DFT results

r²SCAN predicts that F5OSn2 (C2/m) has a highest polar longitudinal frequency of 693 cm-1.
r²SCAN predicts that Ti3W (Fm-3m) has a net moment of 0.54 μB/atom.
r²SCAN and r²SCAN+rVV10 predicts that GeSe2Zn (P3m1) has a largest Pockels coefficient of 16.9 pm/V, a largest n3r of 581 pm/V and a largest n3r over the permittivity along the field of 24.4 pm/V.
r²SCAN predicts that Ca3SbN (Pm-3m) (at 300 K) has a frequency below which heat is carried in 100 nm grains (50%) of 117 cm-1 and a frequency below which heat is carried in 100 nm grains (90%) of 308 cm-1.
r²SCAN predicts that RuSSe (Pmn21) has a highest polar longitudinal frequency of 398 cm-1.
r²SCAN and r²SCAN+rVV10 predicts that SiTe (Cmc21) has a refractive indices for light polarised (along a) of 3.457, a refractive indices for light polarised (along b) of 2.993 and a refractive indices for light polarised (along c) of 3.332.
r²SCAN gives BaO6TeV (P-31c) (T/K = 300) a cubic forces at classical thermal displacements percent of harmonic of 14, a four phonon percent of heat carrying phonons scattering of 5 and a tunnelling percent of conductivity of 9.
HSE gives Nb 3d5/2 core-level photoemission in LiNbO2 (P63/mmc) a binding energy from the valence band top of 203.48 eV.